Calculated properties

CdSc2S4 (Fd-3m), temperature: 300, grain: 50 by Boltzmann equation in PET-MAD, on a structure that the potential relaxed and DFT didn't -> average lattice thermal conductivity at 300 K from the Boltzmann transport equation with a machine-learned potential 7.19 W/m-K, phonon thermal conductivity in the direction of highest conductivity at 300 K from Boltzmann transport calculations with an ML potential 7.19 W/m-K, phonon thermal conductivity κ_ph in the direction where it is lowest, from the Boltzmann equation with an ML potential at 300 K 7.19 W/m-K, κ_L,max/κ_L,min at 300 K (MLIP, BTE) 1.00, mean phonon thermal conductivity κ_ph at 300 K for isotopically pure material (Boltzmann transport, machine-learned force field) 7.25 W/m-K, mean relative phonon linewidth at 300 K (BTE, machine-learning potential) 1.4 %
CaBe2As2 (P-3m1) by HSE -> calculated electronic band gap 1.25 eV
KHf2N3 (#139) by HSE -> cell volume per atom 15.3 Å^3/atom
Ba4CdSn6 (#187) by r2SCAN+rVV10 -> current spin polarization (I_maj − I_min)/(I_maj + I_min) 0.0 %, plasma frequency anisotropy ω_p,max/ω_p,mid 3.4
LuAgTe2 (#156) by r2SCAN, of the electrons alone, at long wavelengths -> optical anisotropy Δn 0.072, refractive index (RI) 2.956
In2GaAsTe3 (Pmm2) by HSE -> calculated electronic band gap 0.36 eV
Na2WO4 (#227), temperature: 300 by Boltzmann equation in r2SCAN -> r2SCAN direction-averaged lattice thermal conductivity κ_L at 300 K 2.43 W/m-K, lowest directional κ_L at 300 K (r2SCAN, phonon BTE) 2.43 W/m-K, lattice thermal conductivity anisotropy ratio κ_max/κ_min at 300 K (BTE, r2SCAN) 1.00, mean phonon Γ/ω at 300 K (r2SCAN BTE) 3.1 %, fractional contribution of intermode tunnelling to κ_ph at T = 300 K from the phonon Boltzmann equation in r2SCAN 13 %
ScIn2Cl4F (#123) by r2SCAN+rVV10 -> total magnetic moment per atom 0.00 μB/atom
Cs3CaF5 (Immm) by r²SCAN -> static ε_r 10.2
Li2ThSb2 (#164) by r2SCAN+rVV10 -> total magnetic moment per atom 0.00 μB/atom
orthorhombic perovskite KNbO3 by r²SCAN -> high-frequency dielectric constant 4.89, minimum optical vibrational frequency -37 cm⁻¹, maximum phonon frequency ω_max at Γ (with NAC) 826 cm⁻¹, maximum principal refractive index n_max 2.30, max. principal BEC of Nb 8.68 e [measured: electronic permittivity 4.69]
KICl4 (#140) by an independent-particle absorption spectrum (r2SCAN, shifted to HSE06's gap) -> absorption onset (α = 1 μm⁻¹) 3.53 eV, IPA optical dielectric constant 3.93, Abbe coefficient 11.4, polarization anisotropy of the absorption onset 0.20 eV, calculated absorption onset relative to the band gap 0.10 eV
AcAu2 (#191) by r²SCAN -> total magnetic moment per atom 0.00 μB/atom
RbBaI3 (#62), temperature: 300 by Boltzmann equation in PET-MAD, on a structure that the potential relaxed and DFT didn't -> κ_C/(κ_P + κ_C) at 300 K (phonon BTE, ML potential) 30 %, MLIP-BTE ratio of four-phonon to total scattering for heat-conducting modes at T = 300 K 12 %, mean free path above which phonons carry half of the heat at 300 K (Boltzmann transport, machine-learned potential) 8.6 nm
Ni2CuSn (Fm-3m) by r²SCAN -> crystal density 9.61 g/cc, formation energy with respect to competing phases 39 meV per atom, cohesive energy E_c 4.21 eV per atom, electronic DOS g(E_F) 0.51 per eV per atom
α-MnF4 by r2SCAN+U (remark: the magnetic order is undecided) -> largest local moment 2.36 μ_B, saturation magnetization 0.00 T, E(lowest non-FM order) − E(FM) 0.0 meV per magnetic atom